DFT results

a shorted capacitor of polar (Pca21) Hf0.5Zr0.5O2 (001) between W(110) electrodes, 8 cation planes thick, ordered alloy, bcc W strained to fit the film, abrupt single-domain model, polarization counted from cubic fluorite, with Nb in place of all the outermost cations and 1/2 O added for each outermost cation at its top interface, at the bottom electrode; LDA on r²SCAN+rVV10 geometries (remark: the same calculation in r2SCAN+rVV10 missed its lab check; includes any change in the interface's bonding); change in electron Schottky barrier height on polarization reversal (P away from minus toward the electrode): -0.30 eV
MFM capacitor at V = 0 (film: Pca21 HfO2 (001), both electrodes: TiB2 (0001) with B termination), 8 cation planes thick, AlB2-type TiB2 strained to fit the film, abrupt single-domain model, polarization counted from cubic fluorite; PBEsol on r²SCAN+rVV10 geometries (remark: the same calculation in r2SCAN+rVV10 missed its lab check; includes any change in the interface's bonding); change in electron Schottky barrier height on polarization reversal (P away from minus toward the electrode): -0.47 eV
short-circuited Pt(001)/PbTiO3(001)/Pt(001) capacitor with a tetragonal P4mm film, 17 cation planes thick, ending in PbO, fcc Pt strained to fit the film, abrupt single-domain model, with Ca in place of all the outermost cations at its top interface, at the top electrode; PBEsol on r²SCAN+rVV10 geometries (remark: the same calculation in r2SCAN+rVV10 missed its lab check; carriers spilled into the film in r2SCAN+rVV10, so barriers and fields reflect a pinned band edge, not the interface; includes any change in the interface's bonding); change in electron Schottky barrier height on polarization reversal (P away from minus toward the electrode): 1.62 eV
short-circuited MIM structure (insulator: wurtzite GaN(0001), electrodes: MoSi2(110)), 8 cation planes thick, tetragonal MoSi2 strained to fit the film, single domain; r²SCAN+rVV10 (remark: this method missed its lab check; the electrode is strained by up to 5.8%; an electrode reconstructed; an interface reacted; includes any change in the interface's bonding); change in electron Schottky barrier height on polarization reversal (P away from minus toward the electrode): -0.65 eV; change in electron Schottky barrier height on polarization reversal, scaled to a thick film (P away from minus toward the electrode): -0.64 eV; effective interfacial screening length: -0.021 Å
a shorted capacitor of polar (Pca21) HfO2 (111) between Rh(111) electrodes, 6 cation planes thick, fcc Rh strained to fit the film, abrupt single-domain model, polarization counted from cubic fluorite; LDA on r²SCAN+rVV10 geometries (remark: the same calculation in r2SCAN+rVV10 missed its lab check; includes any change in the interface's bonding); change in electron Schottky barrier height on polarization reversal (P away from minus toward the electrode): -0.08 eV
slab of Pca2_1 Hf0.5Zr0.5O2(001) in contact on both sides with the (001) surface of short-circuited molybdenum electrodes, 8 cation planes thick, ordered alloy, bcc Mo strained to fit the film, abrupt single-domain model, polarization counted from cubic fluorite; RPBE on r²SCAN+rVV10 geometries (remark: the same calculation in r2SCAN+rVV10 missed its lab check; the electrode is strained by up to 5.6%; includes any change in the interface's bonding); change in electron Schottky barrier height on polarization reversal (P away from minus toward the electrode): -0.26 eV
a shorted capacitor of tetragonal (P4mm) PbTiO3 (001) between TiN(001) electrodes, 17 cation planes thick, ending in PbO, rock-salt TiN strained to fit the film, abrupt single-domain model; PBEsol with a finer k-mesh on r²SCAN+rVV10 geometries (remark: the same calculation in r2SCAN+rVV10 missed its lab check; the electrode is strained by up to 8.1%; carriers spilled into the film in r2SCAN+rVV10, so barriers and fields reflect a pinned band edge, not the interface; includes any change in the interface's bonding); change in electron Schottky barrier height on polarization reversal (P away from minus toward the electrode): -0.06 eV
a shorted capacitor of wurtzite Al0.67Sc0.33N (0001) between Mo(110) electrodes, 8 cation planes thick, ordered alloy with zigzag chains of the rarer cation, bcc Mo strained to fit the film, abrupt single-domain model, with 1 N added for each outermost cation at its top interface, at the bottom electrode; PBEsol with a finer k-mesh on r²SCAN+rVV10 geometries (remark: the same calculation in r2SCAN+rVV10 missed its lab check; an electrode reconstructed; includes any change in the interface's bonding); change in electron Schottky barrier height on polarization reversal (P away from minus toward the electrode): -0.17 eV